Calculated properties

| formula | symmetry | system | theory | elastic strain energy [meV/atom] | ⟨σ∥⟩ (tension positive) [GPa] |
|---|---|---|---|---|---|
| SrZn2F6 | C2/m | +1.2% biaxial strain in the (001) plane | vdW-DF-cx | 1.159 | 0.993 |
| wurtzite MgSe | P63mc, no. 186 | (10-10) biaxial strain, ε = -1.5% | PET-OMat-S (machine-learned potential) | 2.376 | -0.945 |